gas-phase ion-pair formation e⁻ + AcOEt → CH3CHOC(O)CH3⁺ + H⁻ + e⁻, parent molecule: ethyl acetate
functional: r2SCAN-D4//ωB97X-D3(BJ)
remark: not checked against measurements
thermochemical threshold energy at 0 K: 9.93 eV

amorphous Si3N4 with 4.3 NH2 and 4.3 NH per nm², reaction N-H* + MoCl5 → N-MoCl4* + HCl at a full inhibitor layer of acetic acid (bound by AcOH + NH2* → C2H3O2* + NH3; 4.3 per nm²), less one molecule per cell,, 1.16 nm² cell
functional: r2SCAN+rVV10
remark: not checked against measurements; its edge-sharing tetrahedra may be unusually reactive; one patch of a glass that a learned potential made; the slab has a lower form
reaction energy (from the separated reactants to the separated products): -0.57 eV